Crystal & Space group & Functional & Remark & Highest-frequency Γ mode without LO–TO splitting [cm^-1] \\
\hline
Mg2PtCu & Fm-3m & PET-MAD-S 1.6 (machine-learned potential) & without LO-TO splitting & 302 \\